{"compound": "LaCa", "space_group": "P4/mmm, tetragonal", "system": "(1+1) SL", "method": "DFT (PBEsol)", "density ρ [g/cm^3]": 4.019, "average nearest-neighbor distance [angstrom]": 3.607, "cell length a [angstrom]": 3.607, "c-axis lattice parameter [angstrom]": 5.682, "mean nearest-neighbour (NN) distance of calcium for a coordination number of 12 [angstrom]": 3.748, "mean nearest-neighbour (NN) distance of lanthanum for a coordination number of 12 [angstrom]": 3.748}
{"compound": "FeBr2", "system": "freestanding sheet, bilayer, one layer rotated by 180°, Br directly above Br", "method": "rev-vdW-DF2", "computed bandgap [eV]": 0.00}